DFT results

[PBE0-D3(BJ)/SMD//B3LYP-D4] the aqueous cleavage of the Y-O bond of Y(OH)F(H2O)-OY(OH)2(H2O) (a cluster model of Y2O3) by H3PO4, 3 further explicit waters, etchant at 1 mol/L, an alternative to the lowest path found, a path on which the metal first binds the new group (remark: this method missed its lab check; rough, as a constrained structure stands in for a saddle; the metal has fewer neighbors than in many solids, so may react far more easily than its film; the metal may hold too few waters; ωB97M-V's barriers on metals are below measured ones; forms with a further bridge, which can be much lower, were left out): free energy of activation ΔG_act (25 °C, max. rise from reactants or any prior minimum) = 28.9 kJ mol⁻¹
[PBE0-D3(BJ)/SMD//B3LYP-D4] aqueous cleavage of the Hf-N bond of Hf(NH2)3-NHHf(NH2)3 (a cluster model of a nitrogen-rich nitride of Hf) by F⁻, 3 further explicit waters, etchant at 1 mol/L, an alternative to the lowest path found, a path on which the metal first binds the new group (remark: this method missed its lab check; the metal has fewer neighbors than in many solids, so may react far more easily than its film; the metal may hold too few waters; ωB97M-V's barriers on metals are below measured ones; forms with a further bridge, which can be much lower, were left out): free energy of activation ΔG_act (25 °C, max. rise from reactants or any prior minimum) = 32.7 kJ mol⁻¹